α-cristobalite SiO<sub>2</sub>(101) with 4.9 ≡Si-OH per nm² (one OH per surface Si bearing it), etch step (*O)3SiF + HF(g) + H2O(g) → (*O)2SiF2 + *OH + H2O(g) (HF breaking the Si-O back bond, with H2O as the proton's relay), 1.63 nm² cell by r2SCAN+rVV10 → q<sub>TS</sub>(Si) of the reacting atom (Bader) 3.38 e, q<sub>TS</sub>(F) of the reacting atom (Bader) -0.85 e